{"formula": "ScHfNiIr5", "sg": "P4/mmm", "case": "element: Ni", "xc": "r2SCAN", "mean screening shift of the Ni 2p3/2 core level [eV]": -0.40}
{"formula": "ScNi4Tl", "sg": "F-43m", "case": "element: Ni", "xc": "r2SCAN", "mean screening shift of the Ni 2p3/2 core level [eV]": -0.27}